When O6ScSr2Ta (P4/mmm) is calculated with SOGGA, the lowest zone-center optical phonon frequency (negative if imaginary) is -137.6 cm-1, the ε_∞ (isotropic average) is 4.831, the directionally averaged long-wavelength refractive index is 2.198 and the extraordinary minus ordinary refractive index is 0.017.
When Bi2O6PbSn (R3) is calculated with PBEsol, the lowest zone-center optical phonon frequency (negative if imaginary) is 74.97 cm-1, the ε_∞ (isotropic average) is 6.808, the directionally averaged long-wavelength refractive index is 2.609 and the extraordinary minus ordinary refractive index is -0.108.
When Au5Ni (P4/mmm) (on the lattice of Pt5Ni) is calculated with PET-OMat-S (machine-learned potential), the lowest zone-center optical phonon frequency (negative if imaginary) is 51.47 cm-1.
We ran LDA on GaIn3As2PSb (Cm) and found that its lowest zone-center optical phonon frequency (negative if imaginary) is 48.56 cm-1.
When AsO4Sb (I4_1/a) is calculated with LDA, the lowest zone-center optical phonon frequency (negative if imaginary) is -37.32 cm-1.
When CsRbBr2 (R-3m) is calculated with PBEsol, the lowest zone-center optical phonon frequency (negative if imaginary) is 53.10 cm-1, the ε_∞ (isotropic average) is 2.628, the directionally averaged long-wavelength refractive index is 1.621 and the extraordinary minus ordinary refractive index is 0.003.
When CaSe3 (Pc) (lattice parameters set to BaSe3 values) is calculated with PBEsol, the lowest zone-center optical phonon frequency (negative if imaginary) is 23.13 cm-1.
When CuHfSc2 (P4/mmm) (-0.5% uniaxial deformation along [001]) is calculated with HSE06, the lowest zone-center optical phonon frequency (negative if imaginary) is 59.31 cm-1.
We ran PBEsol on CdHgMgS3 (Imm2) and found that its lowest zone-center optical phonon frequency (negative if imaginary) is 34.81 cm-1.
When FIO2 (Cc) ((010) plane strained biaxially by +2%) is calculated with r2SCAN+D3(BJ) (remark: doubtful: it relaxed to a cell whose proportions differ from the given one's by over 8%), the lowest zone-center optical phonon frequency (negative if imaginary) is 89.65 cm-1.
When Cu2HgSe2Te2Zr (Fmm2) ((100) plane strained biaxially by +1%) is calculated with PET-OMat-S (machine-learned potential), the lowest zone-center optical phonon frequency (negative if imaginary) is 28.97 cm-1.
We ran HSE06 on ordered Ba0.5Sr0.5CuP (P-3m1) and found that its lowest zone-center optical phonon frequency (negative if imaginary) is 81.75 cm-1.
We ran PET-OMat-S (machine-learned potential) on Ni2CuSn (P63/mmc) and found that its lowest zone-center optical phonon frequency (negative if imaginary) is 44.32 cm-1.
We ran r2SCAN on ordered Sn0.5Si0.25Ge0.25O2 (I-4m2) and found that its lowest zone-center optical phonon frequency (negative if imaginary) is 114.8 cm-1.
When eta-AuSn4 (Ccce) (-0.8% uniaxial deformation along [001]) is calculated with r2SCAN, the lowest zone-center optical phonon frequency (negative if imaginary) is 32.73 cm-1.
We ran r2SCAN on GeSi5 (I-4m2) (under 2 GPa pressure) and found that its lowest zone-center optical phonon frequency (negative if imaginary) is 113.6 cm-1, its orientation-averaged phonon thermal conductivity at 300 K is 70.23 W m⁻¹ K⁻¹, its lattice thermal conductivity perpendicular to the c axis at 300 K is 75.54 W m⁻¹ K⁻¹ and its isotropic average of the lattice thermal conductivity tensor at 300 K in the absence of isotopic disorder is 78.15 W m⁻¹ K⁻¹.
When ilmenite-type O3SiZn (R-3) (-1.5% uniaxial deformation along [1-100]) is calculated with MACE-MPA-0 (machine-learned potential), the lowest zone-center optical phonon frequency (negative if imaginary) is 127.8 cm-1.
When Ga2MgO4 (Cmcm) is calculated with MACE-MPA-0 (machine-learned potential), the lowest zone-center optical phonon frequency (negative if imaginary) is 30.06 cm-1.
When BaLi2HfSe3S (Cm) is calculated with PBEsol, the lowest zone-center optical phonon frequency (negative if imaginary) is 64.49 cm-1, the ε_∞ (isotropic average) is 5.581 and the directionally averaged long-wavelength refractive index is 2.362.
When LaAgInGa2 (Imm2) is calculated with PBEsol, the lowest zone-center optical phonon frequency (negative if imaginary) is 60.30 cm-1, the EPC constant λ is 0.286 and the mean free path l_e of conduction electrons at 300 K is 11.39 nm.
We ran PBEsol on AsIn4NP2 (R3m) (under 8 GPa pressure) and found that its lowest zone-center optical phonon frequency (negative if imaginary) is 23.99 cm-1.
We ran PBEsol on NbO5V (Ama2) ((001) plane strained biaxially by +2.4%) and found that its lowest zone-center optical phonon frequency (negative if imaginary) is 49.99 cm-1, its ε_∞ (isotropic average) is 3.698 and its directionally averaged long-wavelength refractive index is 1.923.
When AlGa2NP2 (P3m1) ((0001) plane strained biaxially by +2%) is calculated with r2SCAN, the lowest zone-center optical phonon frequency (negative if imaginary) is 73.76 cm-1.
When Hg3Se5TeZn3 (P3m1) is calculated with PBEsol, the lowest zone-center optical phonon frequency (negative if imaginary) is 16.58 cm-1.